DFT results

## bare Cu(111) versus amorphous SiO2 with 4.1 OH per nm², initial uptake of isopropoxodimethylaluminium after the inhibitor acetylacetone (enol) (100 Pa; a full layer wherever it stays), precursor at 10 Pa
transition-state theory on optB88-vdW//r²SCAN+rVV10 (no better than guessing on published processes) results
remark: r2SCAN+rVV10 missed its lab check on sticking probabilities; first steps on ideal surfaces, not a film's selectivity; one patch of a glass that a learned potential made; the limits are for a further step that takes 1 s or no time; the reference surface relaxed to a lower form; the slab has a lower form; this approach missed its lab check on selectivity; uptake on Cu(111) is rough; uptake on SiO2 may be too high
lower limit of log10 of the uptake rate on Cu(111) over that on SiO2 (350 °C): -1.3
upper limit of log10 of the uptake rate on Cu(111) over that on SiO2 (350 °C): -0.2